[VASP (PBEsol with hybrid band edges)] SnSe, doped with 10^19.6 cm⁻³ Na, grown at 625 °C with anion share 0.7: common logarithm of the number of holes per cubic centimeter = 19.62, log₁₀(compensating charge density/cm⁻³) = 16.16, decimal logarithm of the solubility in atoms per cubic centimetre = 20.20, chemical potential excess over saturation = -0.240 eV
[HSE06 defect energies with mass action] tantalum-doped WS2 with a dopant concentration of 10^19.25 cm⁻³, annealed at 425 °C after growth at 800 °C, an anion share of 0.7 and a hydrogen partial pressure of 10^−3.5 bar (remark: hydrogen from H2 or its compound with the anion, whichever gives it the lower chemical potential; in holes, at the solubility limit): log10 of the doping limit per cubic centimeter = 20.52
[r2SCAN] Pt-Au-Ga compound Pt2AuGa (P4/mmm, no. 123), (100) surface: surface formation energy = 1.4 J/m2
[PBE] Rb-Pt compound RbPt2 (Fd-3m, no. 227): mass per unit volume = 12.50 g/cm^3, decomposition energy (negative if stable) = -26 meV/atom, cohesive energy E_c = 3.98 eV/atom, total DOS at the Fermi energy = 0.43 per eV per atom
[our DFT code (r2SCAN)] MoSe2:Nb (N_Nb = 10^20.7 cm⁻³, T_growth = 1100 °C, anion share = 0.65): common logarithm of the number of holes per cubic centimeter = 20.70, acceptor level E_A = 0.0840 eV, decimal logarithm of the solubility in atoms per cubic centimetre = 21.01, chemical potential excess over saturation = -0.214 eV
[r2SCAN+rVV10] Hg4LiPo5 (I-4, no. 82): E_f = -0.1 eV/atom
[RPBE] Rh4Ga5 (C2/m), (010) surface: E_ads(dissociated CH4, adjacent fragments, RPBE) = 0.85 eV
[r2SCAN] chalcopyrite BeCN2: modulus of rigidity (G) = 308 GPa, Young modulus = 706 GPa
[r2SCAN] U-Mg-Al compound UMgAl3 (Cmmm, no. 65): mass per unit volume = 5.64 g/cm^3, cohesive energy E_c = 3.73 eV/atom, total DOS at the Fermi energy = 0.61 per eV per atom
[an optimally tuned hybrid with spin-orbit coupling] thorium tin chloride ThSnCl6 (P-6, no. 174): calculated band gap E_g = 4.9 eV
[the learned potential PET-MAD (on structures that it relaxed and DFT didn't)] Ca2PBr (R-3m, no. 166), ion: Ca, by: vacancy: vacancy-mediated Ca migration barrier (MLIP) = 0.87 eV, Ca vacancy migration barrier for 3D diffusion (machine-learning potential) = 2.45 eV
[r2SCAN] PaPt2Sn (Fm-3m): V/N = 20 Å³/atom
[r2SCAN] yttrium zirconium silicide YZrSi2 (Pmn21, no. 31): mass per unit volume = 5.02 g/cm^3, decomposition energy (negative if stable) = 42 meV/atom, cohesive energy E_c = 5.69 eV/atom, total DOS at the Fermi energy = 0.45 per eV per atom
[r2SCAN] V3Ge4Si2 (C222, no. 21): mass per unit volume = 6.69 g/cm^3, decomposition energy (negative if stable) = 123 meV/atom, cohesive energy E_c = 4.53 eV/atom, total DOS at the Fermi energy = 0.42 per eV per atom
[Quantum ESPRESSO (PBE, equivalent core)] surface with HO–Si(NH)–S–Si–OH dimers under +0.5% strain: N 1s chemical shift = -1.30 eV, Si(2p) core-electron binding energy shift at the right atom = 1.41 eV
[r2SCAN] cerium nickel silicide CeNiSi2 (Cmcm, no. 63): mass per unit volume = 6.25 g/cm^3, decomposition energy (negative if stable) = -40 meV/atom, cohesive energy E_c = 5.34 eV/atom, total DOS at the Fermi energy = 0.94 per eV per atom; vs experimental value: density = 6.12 g/cm³ (CeNiSi2 type, X-ray density, X-ray diffraction)
[VASP (mBJ)] 0.9-µm-thick Ga2AsP layer doped at 1 × 10¹⁵ cm⁻³ (remark: an upper limit): log10 of the tunneling current at the breakdown voltage = -20 A/cm²
[VASP (PBEsol with hybrid band edges)] crystal of silicon grown at 900 °C with gallium impurities at a density of 10^20.22 cm⁻³ (remark: in holes, at the solubility limit): log10 of the doping limit per cubic centimeter = 19.47
[r2SCAN] potassium lithium molybdenum oxide KLiMoO4 (Cc, no. 9): V/N = 17 Å³/atom
[r2SCAN] Re2DySiC (Cmcm, no. 63), interstitial hydrogen atom (remark: 4f moments left out): interstitial hydrogen binding energy = -0.63 eV, ΔV on adding one H atom = 2.2 Å^3, ΔM_tot of the cell on adding one H atom = 0.00 Bohr magnetons
[r2SCAN] Ac4(AsO3)3(AsO4) (P1), neutral O vacancy: net magnetic moment of the vacancy supercell relative to the pristine supercell = 0.00 Bohr magnetons
[r2SCAN+rVV10] vanadium molybdenum oxide V2Mo2O11 (P-1, no. 2): V/N = 13 Å³/atom
[r2SCAN] Li-Ac-Rh compound Li2AcRh3 (P6/mmm, no. 191) (remark: the magnetic order is undecided): maximum local magnetic moment = 0.34 Bohr magnetons, magnetisation μ_0M = 0.00 T, absolute spin polarisation at the Fermi level = 0.0 %, energy gain of the FM state over the most stable alternative spin configuration = -1 meV per magnetic atom
[r2SCAN] lithium iron phosphide LiFeP (P4/nmm, no. 129): V/N = 14 Å³/atom